First-principles data

cubic gallium phosphide, substitutional Re on the Ga site (Re_Ga), total magnetic moment 0 μB for q = 0 and 1 μB for q = -1 by HISS (remark: such values missed their lab check) -> vertical photoluminescence energy for electron capture at charge 0 0.33 eV, vertical excitation energy from the defect level to the CBM, initial charge state -1 0.69 eV, vertical emission energy for radiative hole capture at charge state -1 1.85 eV, E_opt (vertical), hole photoionization to the valence band from charge 0 2.21 eV
rearranged form of bare β-Si3N4(0001), one impact of a neutral 15 eV Ar atom, incident along the normal, aimed at a point 0.1 Å from the highest Si atom, on a line that passes 0.10 Å from Si 0.6 Å below the top and 1.66 Å from N at the top, slab at 0 K by r2SCAN molecular dynamics (remark: not checked against measurements; one trajectory, not a mean) -> number of broken bonds remaining in the slab 0.00
amorphous In-Ga-Zn oxide (In:Ga:Zn = 2:1:3), O atom (neighbours Ga at 1.87 Å (which has 4 O), In at 2.22 Å (5 O), In at 2.22 Å (5 O), In at 2.23 Å (6 O)), defect-free, quenched sample 3, 1 eV broadening, energy scale calibrated to ZnO's measured peak by r2SCAN with a full core hole (remark: such values missed their lab check; a learned potential made the glass) -> X-ray absorption onset E_onset at the O K edge (0.25 Mb criterion) 531.73 eV, O K-edge XAS centroid (528–548 eV) 538.46 eV, O K-edge NEXAFS peak position (1st of 4) 533.9 eV, O K-edge photoabsorption peak location (no. 2 of 4) 536.3 eV, energy of the 3rd of 4 peaks in the O K-edge XAS spectrum 539.1 eV, X-ray absorption peak energy E_p (O K edge, 4th of 4 peaks) 544.6 eV
the gas-phase oxidative addition RhCl3 + GeH4 → RhH(GeH3)Cl3 by CCSD(T)//ωB97X-D3(BJ) (remark: the same calculation in ωB97M-V missed its lab check on activation energies; a ground state's spin is unsure; part of the path wasn't followed, so the barrier may be higher; its basis overbinds saddles with such heavy atoms, so the barrier is probably too low) -> activation enthalpy ΔH‡ at 298 K relative to separated reactants (singlet pathway) -49.5 kJ mol⁻¹
gaseous PbF2, name: lead difluoride by binary-encounter-Bethe (BEB) theory on G0W0 levels//ωB97X-D3(BJ) (remark: not checked against measurements; too low, as an outer core shell is left out) -> total electron-impact ionization cross section at 12 eV 0.0177 Å², total electron-impact ionization cross section at 15 eV 0.510 Å², total electron-impact ionization cross section at 20 eV 1.78 Å², total electron-impact ionization cross section at 30 eV 3.69 Å², total electron-impact ionization cross section at 50 eV 5.45 Å², total electron-impact ionization cross section at 70 eV 6.05 Å²
molybdenum monocarbide (P-6m2, no. 187), vacancy-mediated migration of Si, occupying the Mo lattice site, associated with a missing Mo atom by DFT (r2SCAN) -> QTAIM charge of Si in the ground-state configuration 2.71 e, magnetic moment of Si in the lowest-energy state 0 μB, defect-induced volume change upon relaxation, lowest-energy state 0.1 Å^3, closest Si-C contact in the lowest-energy structure 1.79 Å
monoclinic zirconia, Ge-Hf pair (Ge_Zr–Hf_Zr), charge +1, spin 1/2, about C1 symmetry, nucleus: O with 3 Zr at 2.06 to 2.15 Å, 2.62 Å from the atom with the most spin by hybrid DFT (HSE06) -> ¹⁷O A_iso -11.0 MHz, ¹⁷O anisotropic hfi parameter (A∥ − a)/2 -12.1 MHz, ¹⁷O quadrupole coupling constant -0.66 MHz, EFG asymmetry (V_xx − V_yy)/V_zz 0.85, local spin population from Voronoi analysis 0.070 electrons, integrated s spin density inside the atomic PAW sphere 0.002 electrons
vacancy on the Si sublattice near the nitrided SiO2/4H-SiC interface on the polar faces, 0.6 Å into the 4H-SiC from interface 1, the Si face, (0001), of 4H-SiC against nitrided SiO2, at a site bonded to 3 C + 1 N by hybrid DFT (HSE06) (remark: one site in one model; a metastable level; the defect moves or rebonds away from this site; a broken-symmetry spin state; this method missed its lab check) -> ε(+1/-1) − E_VBM, 4H-SiC 2.05 eV, ε(0/-1) − E_VBM, 4H-SiC 2.27 eV, E_C − E(0/-1) for 4H-SiC 0.86 eV, E_t − E_v (0/-1), a-SiO2 4.83 eV, thermodynamic transition level (0/-1), energy below the conduction band minimum of amorphous SiO2 2.64 eV
a single Al adatom at a B step (with a triangular microfacet) of Ru(0001) by transition-state theory on PBEsol (remark: the same calculation in r2SCAN+rVV10 missed its lab check on barriers; the prefactor is assumed, and may be tenfold off) -> Γ_ex per path for step descent at 25 °C 2.8 s⁻¹, Γ_ex per path for step descent at 100 °C 770 s⁻¹, Γ_ex per path for step descent at 250 °C 460000 s⁻¹, Γ_ex per path for step descent at 400 °C 1.6e+07 s⁻¹
Ta(110) with 0.8 Cl/nm² on the terrace, etch step *TaO + *Cl → TaOCl(g) (the Ta is an adatom, and takes Cl from the terrace), simulation cell with a 1.23 nm² cross-section parallel to the surface by rev-vdW-DF2//r2SCAN+rVV10 (remark: not checked against measurements) -> reaction barrier with respect to the path's starting point 0.35 eV, reverse barrier height referenced to the adsorbed products 0.29 eV
aqueous conversion of [Co(C3H4N2)3(H2O)3]²⁺ (octahedral, quartet, ligand bound by 3 ring N, protonated at ring N ×3) to [Co(C3H4N2)3(H2O)2]²⁺ (trigonal bipyramidal, quartet, ligand bound by 3 ring N, protonated at ring N ×3), balanced by liquid water; ligand, in any protonation state: imidazole by PBE0-D3(BJ)/SMD//B3LYP-D4 with no outer waters (remark: not checked against measurements) -> ΔG° at 25 °C -2.7 kJ mol⁻¹
amorphous ternary oxide containing gallium and zinc in a mole ratio of 5 to 1, Ga atom (bonded to 4 O at 1.84 to 1.89 Å) (the lower in coupling of 2 such), melt-quench model no. 7, without defects by LAK on r2SCAN geometries (remark: such values missed their lab check; a learned potential made the glass) -> ⁷¹Ga NMR quadrupolar coupling parameter C_Q -15.0 MHz